{"compound": "MgO5Ti2", "space_group": "C2/c", "system": "valence-band holes", "method": "HSE06 + SOC", "Seebeck coefficient α for a doping density of 1e+18/cm³ at 300 K [μV/K]": 683, "Seebeck coefficient α for a doping density of 1e+19/cm³ at 300 K [μV/K]": 485, "Seebeck coefficient α for a doping density of 1e+20/cm³ at 300 K [μV/K]": 290, "Seebeck coefficient α for a doping density of 1e+21/cm³ at 300 K [μV/K]": 129}
{"compound": "CdZnS2", "space_group": "Pna21", "system": "electrons", "method": "HSE06 + SOC", "Seebeck coefficient α for a doping density of 1e+18/cm³ at 300 K [μV/K]": -282, "Seebeck coefficient α for a doping density of 1e+19/cm³ at 300 K [μV/K]": -112, "Seebeck coefficient α for a doping density of 1e+20/cm³ at 300 K [μV/K]": -29}